Al2O3 on Al0.25Ga0.75N(0001), O atom (bonded to 3 Al at 1.76 to 1.93 Å; 4.4 Å from the defect's centre; 1.4 Å into the amorphous Al2O3 from the interface at the N face (000-1) of Al0.25Ga0.75N) at an O vacancy (charge +2; 1.1 Å into the amorphous Al2O3 from the interface at the N face (000-1) of Al0.25Ga0.75N) in a stack
functional: HSE06 ΔSCF
remark: atoms' shifts narrowly missed their lab check; one small model of the interface; the glass has partly ordered; includes a wider rearrangement of the stack; not converged with the cell's size
O 1s binding energy shift with respect to the same atom without the defect: 1.65 eV